Q: What does TM give for Cu7Pd2(10-10) (#162) (film 7.8 angstroms in thickness)?
A: The density of states within about 0.2 eV of the Fermi level is 0.386 states/eV per atom.

Q: What does hybrid DFT (HSE06) give for Mg2RhZr(100) (#139) (film 6.4 angstroms in thickness)?
A: The density of states within about 0.2 eV of the Fermi level is 0.781 states/eV per atom.

Task: estimate the rVV10 result for At4MgSn (#12).
Answer: mean electron effective mass 0.25 electron masses

Task: estimate the DFT-PBEsol result for GeNiPt (#129).
Answer: lattice constant a 3.619 Å and lattice constant c 6.145 Å

Q: What does HISS give for a neutral Mn vacancy (next to 6 Mn) in Zr3Mn8Ga (P3m1) (36-atom cell)?
A: The density of states within about 0.4 eV of the Fermi level is 0.339 states/eV per atom, the spin polarisation near the Fermi level is -3.88 % and the largest spin moment on one atom is 3.772 μB.

Task: estimate the BEEF-vdW result for Ta_W in Al2O6W (#136) (1/4 substitution) (remark: doubtful: it includes the strain energy of another functional's geometry).
Answer: substitution energy -0.89 eV

Task: estimate the DFT (LDA) result for ScPtGa (Pnma) (remark: doubtful: it includes the strain energy of another functional's geometry).
Answer: formation energy -1.08 eV per atom

Task: estimate the DFT-PBEsol result for CuIr2Ti (#123).
Answer: density of states within about 0.4 eV of the Fermi level 0.715 states/eV per atom

Task: estimate the DFT (LDA) result for S_P in AsGa4NP2 (#115) (1/8 substitution).
Answer: calculated gap between filled and empty levels 0.000 eV

Task: estimate the HSE06+BSE result for CsFrH2O2 (#8).
Answer: refractive index at 589 nm with excitons 1.825

Task: estimate the hybrid DFT (HSE06) result for V_Al (q = 0) (site 1 of 4) in Al4In2N3P3 (#1) (simulation box of 24 atoms).
Answer: density of states within about 0.4 eV of the Fermi level 0.103 states/eV per atom

Q: What does rVV10 give for TeAsCl (P63mc)?
A: The mean electron effective mass is 0.21 electron masses.

Task: estimate the DFT (r2SCAN) result for a sheet of Ag2CrBr6 (R-3) (2 layers).
Answer: density of states within about 0.2 eV of the Fermi level 0.737 states/eV per atom, spin polarisation near the Fermi level 64.38 % and largest spin moment on one atom 3.043 μB

Q: What does hybrid DFT (HSE06) give for Co substituting for Al in RbAlC2O6 (R-3) (1 in 4) (remark: doubtful: it includes the strain energy of another functional's geometry)?
A: The substitution energy is 5.04 eV.

Task: estimate the DFT (LDA) result for Ti3Ni4 (R-3).
Answer: density of states within about 0.4 eV of the Fermi level 0.900 states/eV per atom

Q: What does BEEF-vdW give for bcc vanadium?
A: The density of states within about 0.4 eV of the Fermi level is 1.732 states/eV per atom.

Task: estimate the DFT (r2SCAN) result for the (100) surface of Cd2OSe (Cmc21) (5.6 Å film).
Answer: electron affinity 4.35 eV

Task: estimate the DFT (r2SCAN) result for BaLa2O6Sn (#14).
Answer: volume 16.3 Å³ per atom

Q: What does DFT (r2SCAN) give for Al2AsBP2 (#156)?
A: The hole mass (harmonic mean over directions) is 0.283 m_e.

Q: What does DFT (r2SCAN) give for Al7GeTi8 (#74) (large pair separation)?
A: The density of states within about 0.4 eV of the Fermi level is 0.740 states/eV per atom and the interaction energy of the pair (negative for attraction) is 0.051 eV.

Q: What does DFT (r2SCAN) give for Sb_Sn in chalcopyrite cadmium tin arsenide (1/8 substitution) (remark: doubtful: the k-mesh, or the interpolation on it, may be too coarse)?
A: The lattice constant a is 6.200 Å, the lattice constant c is 11.93 Å and the change in volume per atom is 0.674 %.

Q: What does r²SCAN+rVV10 give for Ru substituting for Au in Nb3Au2 (I4/mmm) (1 in 10)?
A: The density of states within about 0.4 eV of the Fermi level is 0.666 states/eV per atom.

Task: estimate the SG4 result for Ba2PdPt(010) (#11) (film 4.6 angstroms in thickness) (remark: doubtful).
Answer: work function 1.83 eV

Task: estimate the r²SCAN+rVV10 result for Co2Fe3(110) (#123) (film 7.9 angstroms in thickness).
Answer: work function 4.98 eV